Simulation summary

r2SCAN gives NTi [Fm-3m, No. 225] (under a constant hydrostatic tension of 2 GPa, in tension along [111], other stresses relaxed, stress and strain counted from the hydrostatic state) (remark: past the first instability in r2SCAN) a length of the most stretched Ti–N bond at 45% tensile strain of 2.436 Å and a length of the most stretched Ti–N bond at 47.5% tensile strain of 2.454 Å.